formula  symmetry  method  density of states within about 0.2 eV of the Fermi level [states/eV per atom]  spin polarisation near the Fermi level [%]  largest spin moment on one atom [μB]
Fe₂Ba₂OSe₂H₂  I4/mmm, #139  LDA  0.534  -60.53  3.324